We ran r2SCAN+SOC on Ta2Ru (space group I4/mmm) (remark: doubtful: it includes the strain energy of another functional's geometry) and found that its ΔE$_f$ is -0.33 eV atom⁻¹.
When delafossite PdCoO$_2$ is calculated with WC, the ΔE$_f$ is -0.91 eV atom⁻¹.
We ran DFT (PBEsol) on NaLi2As (space group R3m) and found that its ΔE$_f$ is -0.55 eV atom⁻¹.
When SrRhP (space group P6$_3$/mmc, hexagonal) is calculated with DFT (PBEsol), the ΔE$_f$ is -0.94 eV atom⁻¹.
We ran DFT (PBEsol) on W$_4$Rh (space group I4/mmm, tetragonal) and found that its ΔE$_f$ is 0.18 eV atom⁻¹.
When PbB$_2$Se$_3$S (space group C2, monoclinic) is calculated with SCAN (remark: doubtful: it includes the strain energy of another functional's geometry), the ΔE$_f$ is -0.35 eV atom⁻¹.
When Ca$_2$La$_2$Ru (space group P4/mmm, tetragonal) is calculated with vdW-DF-C09, the ΔE$_f$ is -0.05 eV atom⁻¹.
When In$_4$AlN$_5$ (space group R3m, rhombohedral) is calculated with DFT-LDA (remark: doubtful: it includes the strain energy of another functional's geometry), the ΔE$_f$ is -0.42 eV atom⁻¹.
When SrLaCu$_2$P$_2$ (space group P$\bar{3}$m1, trigonal) is calculated with vdW-DF2 (remark: doubtful: it includes the strain energy of another functional's geometry), the ΔE$_f$ is -0.89 eV atom⁻¹.
We ran hybrid DFT (HSE06) on ZrCoGe$_2$ (space group P4/nmm, tetragonal) and found that its ΔE$_f$ is -0.46 eV atom⁻¹.
When YTi$_2$N$_3$ (space group P$\bar{3}$m1, trigonal) is calculated with hybrid DFT (HSE06) (remark: doubtful: it includes the strain energy of another functional's geometry), the ΔE$_f$ is -1.73 eV atom⁻¹.
We ran DFT-LDA on Ta$_4$NiPd$_5$ (space group Cmmm, orthorhombic) (remark: doubtful: it includes the strain energy of another functional's geometry) and found that its ΔE$_f$ is -0.30 eV atom⁻¹.